HSE06 hybrid DFT run on orthorhombic Cd1 Cl3 Rb4 Sb1 in Pmn21 finished: magnetization M = 0.00 μB per atom
r²SCAN+rVV10 run on RbClF2 in R-3m finished: enthalpy of formation = -1.90 eV atom⁻¹